First-principles data

The (110) surface of FeCo3Ga4 in P4/mmm was studied in DFT-r2SCAN, where its meta-GGA (r2SCAN) adsorption energy for *O equals -0.17 eV, its meta-GGA (r2SCAN) adsorption energy for *N equals -0.01 eV and its r2SCAN adsorption energy of N relative to that of O equals 0.156 eV.
μ-Nb7Co6(01-12) surface was studied in DFT-r2SCAN, where its vacuum work function equals 4.37 eV.
Experiment gives ZnTiO3 (R-3) a band gap of 3.1 eV. LiNbO3-type ZnTiO3 in R3c was studied in DFT-r2SCAN, where its calculated band gap E_g equals 3.28 eV.
Experimentally, Th (fcc (α-Th), Fm-3m) has a work function of 3.4 eV. Within r2SCAN+rVV10, the (331) surface of Th in Fm-3m is found to have a vacuum work function of 3.21 eV.
Within DFT-r2SCAN, Co1 Np1 Pt1 in Imma is found to have a formation energy of -0.54 eV atom⁻¹.
La4SeS2 in R-3m was studied in DFT-r2SCAN, where its E_surf for the lowest-energy termination of the most easily formed face equals 0.65 J/m2 and its work function of the most stable termination of the lowest-energy surface equals 3.29 eV.
Within DFT-r2SCAN, Hf3 N4 Na1 in P63/mmc is found to have a magnetization M of 0.00 μ_B/atom.
The (100) surface of CaBi2O4 in C2/m was studied in DFT-r2SCAN, where its E_surf equals 0.06 J/m2.
Within DFT-r2SCAN, Al1 Ca1 Mg1 in Imma is found to have an average formation energy E_f for a vacancy set of 1.21 eV.
Within DFT-r2SCAN, a neutral O-site vacancy (VO) in O15 Pb5 Ti3 Zr2 in Pmm2 is found to have a M_tot(with vacancy) − M_tot(pristine) of 0.00 Bohr magnetons.
Au3 Ba2 Pb5 in Ibam was studied in DFT-r2SCAN, where its density equals 10.46 g/cm3, its decomposition energy ΔE_d (compound minus competing phases) equals -4 meV per atom, its atomisation energy per atom equals 3.35 eV atom⁻¹ and its density of states at the Fermi level equals 0.35 per eV per atom.
Within a fit to the RPA's screening (on r2SCAN's bands), Ag2 K2 Se4 Sn1 in P2/c is found to have a screening parameter μ of 1.20 Å⁻¹.
Experimentally, Si (Fd-3m) has a surface energy of 1.24 J/m². Within DFT-r2SCAN, Si-III (remark: with most of the surface rearranged) is found to have a Wulff shape elongation of 1, a flatness of the Wulff construction of 1, an area-weighted mean surface energy from the Wulff construction of 1.137 J/m2, an E_f of a 5 nm nanoparticle of 0.349 eV atom⁻¹ and a sphericity of the Wulff shape of 0.96.
Ge1 Ir1 Y2(20-1) surface in P21/m was studied in DFT-r2SCAN, where its vacuum work function equals 3.20 eV.
Within DFT-r2SCAN, Be1 Co2 Ti1 in Fm-3m is found to have an incompressibility of 209 GPa.
Within DFT-r2SCAN, As1 S1 Sc1 in P4/nmm is found to have a volume per atom of 18.2 Å3/atom.
Within DFT-r2SCAN, the (11-23) surface of Ta4Cu3 in P6/mmm is found to have a vacuum work function of 4.10 eV.
Within r2SCAN+rVV10, Br1 Tb1 in R-3m (remark: 4f moments left out) is found to have a highest magnetic moment on any atom of 0.13 Bohr magnetons, a saturation magnetisation μ_0M_s of 0.00 T and a min(E_non-FM) − E_FM of -14 meV per magnetic atom.
TaO in Pm-3m was studied in DFT-r2SCAN, where its density equals 13.17 g/cm3, its decomposition energy ΔE_d (compound minus competing phases) equals 23 meV per atom, its atomisation energy per atom equals 7.56 eV atom⁻¹ and its density of states at the Fermi level equals 0.27 per eV per atom.
Within DFT-r2SCAN, the (100) surface of GaOF in Pnma is found to have an ionization energy of 8.35 eV.
Within r2SCAN, against HSE06's band edges, substitutional Ag on the Cd site (AgCd) in Be2 Cd1 Se3 in Fdd2 is found to have an acceptor transition level relative to the valence band maximum of 0.87 eV and a trap depth of the deepest defect level, relative to the nearest band edge of 0.87 eV.
Fe1 O48 Si23 in C2 was studied in DFT-r2SCAN (remark: the magnetic order is undecided), where its highest magnetic moment on any atom equals 2.97 Bohr magnetons, its saturation magnetisation μ_0M_s equals 0.05 T and its min(E_non-FM) − E_FM equals 0.0 meV per magnetic atom.
Within RPBE, Ge1 Ir1 Pr1(101) surface in Pnma is found to have a C adsorption energy (RPBE) of 2.79 eV.
Ba1 Li1 Sb1(10-13) surface in P63/mmc was studied in r2SCAN+rVV10 (remark: perhaps lowered by a distortion), where its E_surf equals 0.71 J/m2.